Calculated properties

PBEsol on HSE06 geometries gives the vacancy–aluminum complex (v<sub>O</sub>–Al<sub>Hf</sub>) in m-HfO<sub>2</sub> (charge +2, spin 1/2, on the O site with 3 Hf at a mean 2.08 Å, about C1 symmetry, nucleus: Hf with 6 O at 2.02 to 2.18 Å, 2.13 Å from the atom with the most spin) a net spin on the atom (in its Voronoi cell) of -0.012 electrons.